Calculated properties

| Formula | Case | Functional | Remark | Result |
|---|---|---|---|---|
| Ru(chd) adsorbed on Al-terminated RuAl(100) | chd: 1,3-cyclohexadiene | rev-vdW-DF2 | this method missed its lab check | formation energy (against Ru(s), CH4(g) and H2(g)) 5.42 eV |
| CH$_2$OH(ads) on NiSi$_2$(111) with Si termination | - | optB88-vdW//rev-vdW-DF2 | the same calculation in rev-vdW-DF2 missed its lab check | formation energy (against CH4(g), H2O(g) and H2(g)) 0.76 eV |
| AlH(CH$_3$)$_2$Cl adsorbed on the Al-terminated θ-CuAl$_2$(001) surface | - | RPBE//rev-vdW-DF2 | the same calculation in rev-vdW-DF2 missed its lab check; an adsorbate has partly split | formation energy (against Al(s), CH4(g), HCl(g) and H2(g)) -0.49 eV |
| SiClOH adsorbed on Mo/Si-terminated tetragonal MoSi2(110) | - | rev-vdW-DF2 | this method missed its lab check | formation energy (against H2O(g), SiH4(g), HCl(g) and H2(g)) -2.59 eV |
| a-In-Ga-Zn-O (In:Ga:Zn = 1:3:2) containing an O_i defect | at a site where it rests at charge 0 as a peroxide ion, with O bonded to Ga at 1.87 Å, Zn at 2.03 Å, and O bonded to Zn at 2.13 Å, In at 2.20 Å, Fermi level at the conduction band minimum, against ½O2 | DD-PBE0 | a learned potential made the glass; not checked against measurements, and a related check on crystals missed; one site in one model; includes a lasting rearrangement of the glass | formation energy (charge 0) 0.87 eV |
| interstitial chlorine in amorphous indium zinc oxide (In:Zn = 5:1) | form at this site for q = -1: chloride ion, bonds: Cl–In 2.64 Å and Cl–In 2.92 Å, E$_C$ − E$_F$ = 0 eV, reference: ½Cl$_2$ | HSE06 hybrid DFT | a learned potential made the glass; not checked against measurements; one site in one model | formation energy (charge -1) 0.22 eV |
| O vacancy in the vicinity of the a-SiO$_2$/a-Al$_2$O$_3$ interface | 1.4 Å deep in a-SiO$_2$ from interface 2, bonded to 1 Al and 1 Si, for E$_F$ at the valence band edge of a-Al$_2$O$_3$ and O$_2$ molecules as the reservoir | r2SCAN meta-GGA | one site in one model; not converged with the cell's size; not checked against measurements | formation energy (charge +1) 3.84 eV; formation energy (charge 0) 5.57 eV |
| ScCpCl adsorbed on Al/Sc-terminated Al3Sc(111) | - | optB88-vdW//rev-vdW-DF2 | the same calculation in rev-vdW-DF2 missed its lab check | formation energy (against Sc(s), CH4(g), HCl(g) and H2(g)) 0.95 eV |
| Ti(NH$_3$)I$_2$ on the mixed nitrogen/titanium-terminated TiN (100) surface | - | optB88-vdW//rev-vdW-DF2 | the same calculation in rev-vdW-DF2 missed its lab check | formation energy (against Ti(s), HI(g), NH3(g) and H2(g)) -4.86 eV |
| interstitial oxygen in amorphous indium gallium oxide (In:Ga = 1:2) | at a site where it rests at charge 0 as a peroxide ion, with O bonded to Ga at 2.00 Å, In at 2.27 Å, and O bonded to Ga at 1.91 Å, Ga at 2.02 Å, Fermi level at the conduction band minimum, against ½O2 | DD-PBE0 | a learned potential made the glass; not checked against measurements, and a related check on crystals missed; one site in one model | formation energy (charge 0) 1.29 eV; formation energy (charge -2) -1.93 eV |
| cyclo[CH(SiCl2)CHCHCHCH] adsorbed on Ni/Si-terminated NiSi(010) (axes b < a < c) | - | optB88-vdW//rev-vdW-DF2 | the same calculation in rev-vdW-DF2 missed its lab check | formation energy (against HCl(g), SiH4(g), CH4(g) and H2(g)) 1.51 eV |
| cyclo[C(C)CCHCHCHCH] adsorbed on Ru(10-15) | - | r2SCAN+rVV10//rev-vdW-DF2 | the same calculation in rev-vdW-DF2 missed its lab check | formation energy (against CH4(g) and H2(g)) 6.28 eV |
| IrCp(CO) adsorbed on Ir(111) | - | rev-vdW-DF2 | this method missed its lab check | formation energy (against Ir(s), CH4(g), H2O(g) and H2(g)) 5.86 eV |
| CH$_2$CCH adsorbate on the mixed molybdenum/nitrogen termination of beta-Mo$_2$N(001) | - | optB88-vdW//rev-vdW-DF2 | the same calculation in rev-vdW-DF2 missed its lab check | formation energy (against CH4(g) and H2(g)) 2.21 eV |
| Co(iPr-amd) adsorbed on Co/Si-terminated CoSi(100) | iPr-amd: N,N'-diisopropylacetamidinate | optB88-vdW//rev-vdW-DF2 | the same calculation in rev-vdW-DF2 missed its lab check | formation energy (against Co(s), CH4(g), NH3(g) and H2(g)) 5.22 eV |
| SiCl$_2$F/IrSi(011), Si-terminated, axes b < a < c | - | RPBE//rev-vdW-DF2 | the same calculation in rev-vdW-DF2 missed its lab check; some starts fell apart, so it may be short-lived | formation energy (against HF(g), SiH4(g), HCl(g) and H2(g)) -3.19 eV |